a-Ga-Zn-O (cation ratio Ga:Zn = 1:5), O atom (bonded to 2 Ga and 2 Zn; 3.21 Å from the defect) at interstitial H (charge -1; as H on metal; nearest metals Zn at 1.6 Å, Zn at 1.7 Å, Zn at 2.5 Å, Zn at 3.0 Å and Ga at 3.0 Å) | LAK on r2SCAN geometries (remark: such values missed their lab check; a learned potential made the glass; usually not the lowest form at this charge; includes a lasting rearrangement of the glass) | quadrupole coupling C_Q of ¹⁷O: 2.95 MHz
a-In-Ga-O (cation ratio In:Ga = 1:2), Ga atom (bonded to 4 O at 1.80 to 1.91 Å) (the highest in coupling of 3 such), quenched, defect-free, sample ID 7 | r2SCAN with semicore states (remark: such values missed their lab check; a learned potential made the glass) | quadrupole coupling C_Q of ⁷¹Ga: 18.2 MHz